DFT results

formula, space group, method, remark, alloy formation enthalpy from the Fd-3m parent compounds ZnAg and ZnCu [meV atom⁻¹]
Zn2CuAg, Imma, r²SCAN+SOC, doubtful: the cell and its end members may not have kept one structure, 35.80